Task: estimate the DFT-r2SCAN result for orthorhombic GaNi₂Er₆ (Immm, no. 71).
Answer: average atomic basin volume of erbium from Bader analysis 21.4 Å3, average atomic basin volume of nickel from Bader analysis 23.9 Å3 and average atomic basin volume of gallium from Bader analysis 34.6 Å3